{"formula": "PtPbBiO6", "sg": "P312", "xc": "HSE03", "minimum optical phonon frequency ω_min at the Γ point (imaginary modes negative) [cm-1]": 83.61}
{"formula": "rhombohedral ZnMg₄S₃Se₂", "sg": "R3m, no. 160", "case": "-0.5% biaxial strain in the (0001) plane", "xc": "r2SCAN", "minimum optical phonon frequency ω_min at the Γ point (imaginary modes negative) [cm-1]": 37.04, "average high-frequency dielectric constant": 4.319, "long-wavelength index of refraction (isotropic average)": 2.078, "birefringence (n_e − n_o)": -0.038}
{"formula": "cubic francium silver gallium fluoride Fr₂AgGaF₆", "sg": "Fm-3m, no. 225", "case": "+0.75% biaxial strain in the (111) plane", "xc": "r2SCAN", "minimum optical phonon frequency ω_min at the Γ point (imaginary modes negative) [cm-1]": 60.46}
{"formula": "Ra2MgF6", "sg": "I4/mmm", "case": "on the lattice of Ba2MgF6", "xc": "PBEsol", "minimum optical phonon frequency ω_min at the Γ point (imaginary modes negative) [cm-1]": 67.94, "average high-frequency dielectric constant": 2.694, "long-wavelength index of refraction (isotropic average)": 1.641, "birefringence (n_e − n_o)": -0.010}
{"formula": "trigonal indium gallium aluminum nitride In₃Ga₂AlN₆", "sg": "P3m1, no. 156", "xc": "PET-MAD-S 1.6 (machine-learned potential)", "minimum optical phonon frequency ω_min at the Γ point (imaginary modes negative) [cm-1]": 55.42, "mean κ_lat (T = 300 K) [W/m-K]": 50.91, "κ_ph(300 K) perpendicular to the c axis [W/m-K]": 62.79, "κ_ph ∥ c at 300 K [W/m-K]": 27.15, "directionally averaged lattice thermal conductivity at 300 K without isotope scattering [W/m-K]": 52.57}
{"formula": "hexagonal tantalum molybdenum nitride Ta₂MoN₃", "sg": "P-62c, no. 190", "xc": "PET-OMat-S (machine-learned potential)", "minimum optical phonon frequency ω_min at the Γ point (imaginary modes negative) [cm-1]": 146.3}
{"formula": "tetragonal beryllium magnesium tin antimonide BeMgSn₂Sb₄", "sg": "I-42m, no. 121", "xc": "rVV10", "minimum optical phonon frequency ω_min at the Γ point (imaginary modes negative) [cm-1]": 47.87}
{"formula": "trigonal Hg₂SeTe", "sg": "P3m1, no. 156", "case": "+0.75% uniaxial strain along [1-100]", "xc": "PBEsol", "minimum optical phonon frequency ω_min at the Γ point (imaginary modes negative) [cm-1]": 16.83}